| Formula | Case | Theory | Remark | Result |
|---|---|---|---|---|
| perovskite-type SrTiO₃ | stress-free, space group Cc, pseudocubic axes a ≤ b ≤ c, single domain at 0 K and fixed strain | r2SCAN+rVV10 with PBEsol's Born charges and ε∞ | this method missed its lab check; functionals disagree on whether it's polar; the soft mode is very sensitive to the pseudopotentials; seems to include a switch that may be irreversible; the cell is polar, so this may be a frozen ferroelectric's response; its symmetry isn't settled; omits the quantum motion that keeps real SrTiO3 non-polar | secant permittivity along a between ±1 MV/cm 239; induced polarization P_ind (1 MV/cm, E ∥ a, stiffer sense) 12.93 μC/cm²; energy storage density (ESD) at 1 MV/cm in the stiffer of the ±a directions 4.84 J/cm³; induced polarization along the a axis at 1 MV/cm for the softer field polarity 29.14 μC/cm²; energy storage density (ESD) at 1 MV/cm in the softer of the ±a directions 5.00 J/cm³ |
| TiO₂ anatase | film with 0% equibiaxial strain in the (001) plane, I41/amd symmetry, ideal anatase axes ordered a ≤ b, monodomain, cell fully clamped, 0 K | DFT (LDA) | the same calculation in r2SCAN+rVV10 missed its lab check | large-signal out-of-plane permittivity over ±1 MV/cm 27.4; P_ind normal to the film (E = 1 MV/cm) 2.34 μC/cm²; electrostatic energy density stored at 1 MV/cm along the film normal 1.17 J/cm³ |